Simulation summary

| crystal | space group | case | method | remark | result |
|---|---|---|---|---|---|
| Nb2Sn | Fmmm | - | r2SCAN meta-GGA | - | lattice parameter a 5.022 angstrom; cell length b 5.023 angstrom; lattice parameter c 9.108 angstrom; density 8.804 g cm⁻³; mean nearest-neighbour (NN) spacing 2.903 angstrom; average distance between Nb and its 14 nearest neighbours 3.121 angstrom |
| Li2RbPSe4 | I-42m | - | PET-OMat-S (machine-learned potential) | - | cell volume per atom 26.7 Å^3/atom |
| Sr<sub>2</sub>Bi<sub>2</sub>O<sub>7</sub> (strontium bismuth oxide) | Imma, orthorhombic | - | GGA-PBEsol | doubtful | directionally averaged hole effective mass (harmonic mean) 1.918 mₑ |
| Tl2SiSe3 | P-1 | -1.6% biaxial strain in the (001) plane | SevenNet-0 (machine-learned potential) | - | E(ε) − E(0) 0.793 meV per atom; mean biaxial stress (tension positive) -0.222 GPa |
| La<sub>4</sub>Pt<sub>4</sub>SbAs<sub>3</sub> | Imm2, orthorhombic | - | MACE-MPA-0 (machine-learned potential) | - | highest Gamma-point phonon wavenumber of the calculated cell 211.3 cm⁻¹ |
| Pt<sub>2</sub>CuGa intermetallic | P4/mmm, tetragonal | in the Pt<sub>2</sub>CuAl lattice | r2SCAN meta-GGA | - | density of states N(E) averaged over approximately E<sub>F</sub> ± 0.2 eV 0.187 states/eV per atom; ⟨v<sub>F</sub>⟩ 6.373 10⁵ m/s; ħω_p (directional average) 4.307 eV; ω<sub>p</sub> (basal plane) 3.794 eV; c-axis unscreened plasma energy 5.183 eV; direction-averaged ρλ 20.35 10⁻¹⁶ Ω m² |
| SnHfO<sub>3</sub> (tin hafnium oxide) | R-3c, rhombohedral | - | DFT-LDA | - | heat of formation -2.87 eV atom⁻¹ |
| ordered Sc<sub>0.5</sub>In<sub>0.5</sub>N | Pmmn, orthorhombic | - | HSE06 hybrid DFT | - | calculated band gap E<sub>g</sub> 2.95 eV |
| CaMgH2N2 | Pnnm | - | HSE06 hybrid DFT | doubtful: the cell and its end members may not have kept one structure | mixing enthalpy with respect to Ama2 MgHN and Ama2 CaHN 97.84 meV per atom |
| Ag<sub>3</sub>VTe<sub>4</sub> (silver vanadium telluride) | P-43m, cubic | - | r2SCAN meta-GGA | - | C<sub>44</sub> 6.82 GPa; ν<sub>VRH</sub> 0.317; polycrystalline longitudinal sound velocity 2.371 km/s; aggregate shear-wave velocity V<sub>S</sub> 1.227 km/s; Debye temperature from elastic constants 127.8 K |
| TaRuCoAl intermetallic | P4mm, tetragonal | - | r2SCAN meta-GGA | doubtful | c-axis unscreened plasma energy 1.759 eV; bulk resistivity × MFP, c direction 62.65 10⁻¹⁶ Ω m² |
| YCu<sub>2</sub>In intermetallic | Fm-3m, cubic | in the HfCu<sub>2</sub>In lattice | GGA-PBEsol | - | room-temperature resistivity 11.6 μΩ·cm |